formula, system, functional, remark, result
IrCl* → Ir* + Cl* on O-precovered Ir(111) (9.7 O/nm²), cell cross-section 1.03 nm^2, harmonic transition-state theory on r2SCAN+rVV10//rev-vdW-DF2, "the same calculation in rev-vdW-DF2 missed its lab check on clean surfaces' barriers; the layer rearranges into a higher form than its reference, and a lower one may exist; the barrier may be too high, as the path starts above the reactants' lowest state; the saddle has no imaginary mode on a rigid slab; the search may have missed a lower arrangement of the layer", log10(kf/s⁻¹) at 200 °C -9.8; log10(kf/s⁻¹) at 300 °C -6.0; log10(kf/s⁻¹) at 400 °C -3.2; base-10 logarithm of the per-site reverse rate constant in s⁻¹ at 300 °C and unit coverages -0.2
reaction Ru(acac)3* + H* → Ru(acac)2* + Hacac* on Ru(0001), "Hacac: acetylacetone (enol), acac: acetylacetonate", harmonic transition-state theory on optB88-vdW//rev-vdW-DF2, "the same calculation in rev-vdW-DF2 missed its lab check on barriers; an adsorbed state has a lower form, perhaps behind a barrier; only an estimate, as no saddle converged", log10 of the forward reaction rate per site in s⁻¹ at unit coverages and 200 °C 3.3; log10 of the forward reaction rate per site in s⁻¹ at unit coverages and 300 °C 5.0; log10 of the forward reaction rate per site in s⁻¹ at unit coverages and 400 °C 6.2
"H-transfer step from adsorbed BH₂ to the Mo(321) surface, BH₂* → BH* + H*", -, harmonic transition-state theory on RPBE//rev-vdW-DF2, -, log10(kf/s⁻¹) at 200 °C 10.2; log10(kf/s⁻¹) at 300 °C 10.7; log10(kf/s⁻¹) at 400 °C 11.1; base-10 logarithm of the per-site reverse rate constant in s⁻¹ at 300 °C and unit coverages 8.9
the reaction CH3CH2OH* → CH3CHOH* + H* on Rh(111), -, harmonic transition-state theory on r2SCAN+rVV10//rev-vdW-DF2, the same calculation in rev-vdW-DF2 missed its lab check on barriers; the slab's lower magnetic state isn't used, log10(kf/s⁻¹) at 200 °C 7.0; log10(kf/s⁻¹) at 300 °C 8.1; log10(kf/s⁻¹) at 400 °C 8.8; base-10 logarithm of the per-site reverse rate constant in s⁻¹ at 300 °C and unit coverages 5.8; reactive sticking coefficient at 300 °C (log10) -0.5